Computed values

* C₂ClLa₂ (C2/c, no. 15), (1 0 1) facet, terminated by La over C₂Cl: r²SCAN average surface stress (f_xx + f_yy)/2 (positive in tension) 0.9 N/m
* rutile GeO₂, point defect C_O, under the most favorable growth conditions for the defect: r²SCAN with HSE06 band edges (remark: further charges may be stable) E_form at the VBM (q = 0) 4.89 eV, E_form at the VBM (q = -1) 7.04 eV
* ZnZr (Pm-3m, no. 221), (1 1 1) facet, terminated by half a layer of Zn over Zr: r²SCAN Δz of surface Zn (positive away from the slab center) -0.23 Å
* Ta0.5Y0.5B2 (P6/mmm), random alloy: r²SCAN mixing enthalpy ΔH_mix -59.2 meV per atom, interaction parameter of mixing Ω_mix -0.711 eV per shared site, crystal density 8.38 g cm⁻³, V/V_Vegard − 1 -2.1 %
* monoclinic ZrO2 (P21/c), interstitial F next to interstitial H: r²SCAN (remark: F_i–H_i can rearrange into a lower defect; F_i can rearrange into a lower defect) E_b ((Fᵢ-Hᵢ)× formed from Fᵢ′ + Hᵢ•, > 0 is attractive) 0.60 eV, E_b ((Fᵢ-Hᵢ)′′ formed from Fᵢ′ + Hᵢ′, > 0 is attractive) -0.04 eV
* Se₄SnY₂ (C2/m, no. 12), (1 0 0) facet, terminated by half a layer of Sn over Se, from the bulk band edges: HSE valence band maximum below the vacuum level 4.70 eV
* AsBePSn (I2₁2₁2₁, no. 24), point defect Cr_Sn: r²SCAN with HSE06 band edges (remark: further charges may be stable) trap level E_t − E_v (0/-) 0.67 eV, trap depth E_c − E_t (0/-) 0.70 eV
* Sc6As5Te (C2/m), (10-1) surface, ending in Sc over Sc4As5Te: r²SCAN average surface stress (f_xx + f_yy)/2 (positive in tension) 1.7 N/m
* monoclinic HfO₂, Si_Hf–Liᵢ complex: r²SCAN metastable trap level E_t − E_v (+/0) 3.89 eV, metastable trap level E_t − E_v (0/-) 3.76 eV
* chalcopyrite Ga₀.₅Al₀.₅As (I-42d, no. 122), vanadium at the Ga position: HSE trap level E_t − E_v (0/-) 1.54 eV, trap depth E_c − E_t (0/-) 0.54 eV
* GaInSTe₃Zn (P1, no. 1), (0 0 1) facet, terminated by half a layer of Ga over 2 Te, from the bulk band edges: r²SCAN+rVV10 electron affinity χ 3.72 eV
* Hf6C5N (C2/m), (10-1) surface, ending in Hf6C5N over Hf6C5N: r²SCAN vacuum work function 3.55 eV
* Cu2GaAlSe2S2 (C2), (11-1) surface, ending in S over Al, from the bulk band edges: HSE valence band maximum below the vacuum level 6.30 eV
* La2Zr2O7 (C2/m): r²SCAN with HSE06 band edges p-type limit of E_F − E_V 1.67 eV, E_C − E_F at the n-type dopability limit 0.18 eV
* 3R-NbS₂, point defect v_Nb×, Nb-rich: r²SCAN+rVV10 defect formation energy 6.01 eV
* 2H-WSe2 (P63/mmc), Pt on W's site: HSE zero-phonon line (ZPL) for hole capture at q = -1 0.83 eV, lattice reorganization energy λ (h⁺ capture, initial q = -1) 0.08 eV, photoluminescence peak energy for radiative recombination of a valence-band hole with the defect in charge state -1 0.76 eV, photoluminescence linewidth at 300 K for recombination of a valence-band hole with the defect in charge state -1 0.15 eV